DFT results

rutile titanium(IV) oxide, point defect Hg_Ti, net charge -1, spin state S = 1/2, defect symmetry ~Ci
functional: HSE
remark: this charge is never the stable one
net spin on all the Hg atoms: 0.26 electrons
net spin on all the O atoms: 0.75 electrons
net spin on all the Ti atoms: -0.01 electrons